Computed values

monoclinic In₂GaAsSb₂ (space group Cm) by PET-OMat-S (machine-learned potential) => GH 22.55 GPa, VRH Young's modulus 58.82 GPa, Poisson's ratio from the Hill-averaged bulk and shear moduli 0.304, aggregate compressional wave velocity VP 3.441 km/s, polycrystalline transverse sound velocity 1.825 km/s, Debye temperature derived from elastic moduli 206.9 K
ScTiN (space group P-6m2) by PBEsol => GH 84.41 GPa, VRH Young's modulus 209.0 GPa, C11 312.0 GPa, C12 80.60 GPa, C13 42.86 GPa, C33 253.5 GPa
CuSnBi (space group F-43m) by r2SCAN => GH 13.34 GPa, VRH Young's modulus 37.55 GPa, C11 116.1 GPa, C12 42.91 GPa, C44 5.71 GPa, Poisson's ratio from the Hill-averaged bulk and shear moduli 0.407
gamma-CuI (space group F4̄3m) by LDA => GH 18.42 GPa, VRH Young's modulus 49.83 GPa, C11 70.50 GPa, C12 49.25 GPa, C44 26.62 GPa [measured: C11 45.1 GPa (sphalerite), C12 30.7 GPa (sphalerite), C44 18.2 GPa (sphalerite)]
orthorhombic intermetallic MoPt₂Cu (space group Pmmm) by PET-OMat-S (machine-learned potential) => GH 100.9 GPa, VRH Young's modulus 262.4 GPa, Poisson's ratio from the Hill-averaged bulk and shear moduli 0.301, aggregate compressional wave velocity VP 4.761 km/s, polycrystalline transverse sound velocity 2.543 km/s, Debye temperature derived from elastic moduli 345.8 K
Mo2PtNi (space group Pmm2) by EAM (force field) => GH 16.37 GPa, VRH Young's modulus 47.15 GPa, Poisson's ratio from the Hill-averaged bulk and shear moduli 0.441, aggregate compressional wave velocity VP 3.514 km/s, polycrystalline transverse sound velocity 1.146 km/s, Debye temperature derived from elastic moduli 158.0 K
orthorhombic GaAl₅P₃Bi₃ (space group Pmm2) by PBEsol => GH 30.46 GPa, VRH Young's modulus 77.73 GPa, Poisson's ratio from the Hill-averaged bulk and shear moduli 0.276, aggregate compressional wave velocity VP 4.418 km/s, polycrystalline transverse sound velocity 2.458 km/s, Debye temperature derived from elastic moduli 277.3 K
monoclinic La₆Sb₃Se₂S (space group C2/m) by MACE-MPA-0 (machine-learned potential) => GH 33.72 GPa, VRH Young's modulus 84.98 GPa, frequency of the highest optical mode at Γ in the computed cell 186.8 1/cm, mixing energy relative to La₂SbSe and La₂SbS in the P4/mmm structure -0.280 meV/atom, Poisson's ratio from the Hill-averaged bulk and shear moduli 0.260, aggregate compressional wave velocity VP 4.122 km/s
CsAgOsO4 (space group I-4) by MACE-MPA-0 (machine-learned potential) => GH 3.58 GPa, VRH Young's modulus 10.06 GPa, C11 30.52 GPa, C12 11.53 GPa, C13 13.55 GPa, C33 20.28 GPa
tetragonal BiSeO (space group I4/mmm) by PET-OMat-S (machine-learned potential) => GH 15.87 GPa, VRH Young's modulus 44.17 GPa, C11 114.1 GPa, C12 67.72 GPa, C13 38.38 GPa, C33 101.4 GPa
orthorhombic Y₂SSe₂ (space group Immm) by PET-MAD-S 1.6+D3(BJ) (machine-learned potential) => GH 29.12 GPa, VRH Young's modulus 72.50 GPa, Poisson's ratio from the Hill-averaged bulk and shear moduli 0.245, aggregate compressional wave velocity VP 4.391 km/s, polycrystalline transverse sound velocity 2.553 km/s, Debye temperature derived from elastic moduli 279.9 K
Sr4IrAu (space group P4/mmm) by PET-OMat-S (machine-learned potential) => GH 13.84 GPa, VRH Young's modulus 36.12 GPa, C11 50.19 GPa, C12 31.12 GPa, C13 13.50 GPa, C33 62.11 GPa
tetragonal intermetallic LaEr₂Tl (space group P4/mmm) by MACE-MPA-0 (machine-learned potential) => GH 22.64 GPa, VRH Young's modulus 58.78 GPa, C11 79.51 GPa, C12 26.08 GPa, C13 40.88 GPa, C33 61.79 GPa
trigonal intermetallic SrScAu₂Ga₂ (space group P3̄m1) by MACE-MPA-0 (machine-learned potential) => GH 30.97 GPa, VRH Young's modulus 79.44 GPa, C11 132.0 GPa, C12 61.81 GPa, C13 29.56 GPa, C33 76.37 GPa
triclinic AlPOTe₂Se (space group P1) by MACE-MPA-0 (machine-learned potential) => GH 11.94 GPa, VRH Young's modulus 30.06 GPa, frequency of the highest optical mode at Γ in the computed cell 884.0 1/cm, mixing energy relative to AlPOSe₃ and AlPOTe₃ in the P1 structure 3.943 meV/atom, Poisson's ratio from the Hill-averaged bulk and shear moduli 0.259, aggregate compressional wave velocity VP 3.013 km/s
tetragonal Cs₂TeO₄ (space group I4/mmm) by PET-OMat-S (machine-learned potential) => GH 37.55 GPa, VRH Young's modulus 88.42 GPa, C11 126.7 GPa, C12 20.50 GPa, C13 24.04 GPa, C33 52.57 GPa